Compound  Symmetry  Theory  Formation energy [eV per atom]
GaLuO3  P63/mmc  MACE-MPA-0 (machine-learned potential)  -2.54